{"formula": "clean (101) face of TiO2 in the anatase structure", "case": "surface Ti atom (bonded to 5 O, and to F of the adsorbate; 0.7 Å below the adsorbate-free surface's top heavy atom) beside intact adsorbed XeF2, adsorbate coverage of 0.86 per nm²", "xc": "PBEsol ΔSCF on r2SCAN+rVV10 geometries", "remark": "its lab check passed, but had no case like this; its calibration, in a metal, may not carry over; at best metastable, as a reacted form is lower; less sure for a transition metal in a compound", "binding energy Eb of the titanium 2p3/2 level with respect to the vacuum level of the surface without adsorbates (calibrated to one measured line) [eV]": 463.05}
{"formula": "bare TiN(100)", "case": "surface Ti atom (bonded to 5 N, and to Si of the adsorbate; 0.1 Å below the adsorbate-free surface's top heavy atom; one of 2 alike) beside the adsorbed product of the step Si2Cl6 → SiCl3* + SiCl3* (SiCl3 = trichlorosilyl), coverage 0.86 per nm²", "xc": "r2SCAN ΔSCF on r2SCAN+rVV10 geometries", "remark": "its lab check passed, but had no case like this; its calibration, in a metal, may not carry over; the product may have lower forms", "binding energy of the Ti 2p3/2 photoemission line (zero at the Fermi level, calibrated using one measured line) [eV]": 454.77}
{"formula": "bare C54-phase TiSi2(001)", "case": "surface Ti atom (bonded to 8 Si, and to Cl of the adsorbate; 0.1 Å above the adsorbate-free surface's top heavy atom; one of 2 alike) beside reacted SOCl2 (split into S (on Si and Ti), O (on Si and Ti) and 2 × Cl (on Ti)), adsorbate coverage of 0.64 per nm²", "xc": "PBEsol ΔSCF on r2SCAN+rVV10 geometries", "remark": "its lab check passed, but had no case like this; the thin slab distorts; the surface is metastable, as it has a lower form; its calibration, in a metal, may not carry over; other products may be lower", "binding energy of the Ti 2p3/2 photoemission line (zero at the Fermi level, calibrated using one measured line) [eV]": 454.16}